Simulation summary

* SiH₃ adsorbed on the (211) face of iridium with an existing adlayer of 1.6 acac/nm², 1.82 nm² cell, acac: acetylacetonate: RPBE//rev-vdW-DF2 (remark: the same calculation in rev-vdW-DF2 missed its lab check on clean surfaces; a bond is so stretched that an adsorbate may be little more than its pieces; the layer rearranges into a higher form than its reference, and a lower one may exist; an adsorbed state may be short-lived; the layer has a lower arrangement that the search missed; the search may have missed a lower arrangement of the layer) formation energy w.r.t. SiH₄(g) + H₂(g) -1.77 eV
* N(CH₃)₂-precovered (3.7 nm⁻²), Si-terminated Mo₃Si(110) with adsorbed SiH₂I, 1.35 nm² cell: r2SCAN+rVV10//rev-vdW-DF2 (remark: the same calculation in rev-vdW-DF2 missed its lab check on clean surfaces; the search may have missed a lower arrangement of the layer) formation energy (gas-phase references: SiH₄, HI, H₂) -1.94 eV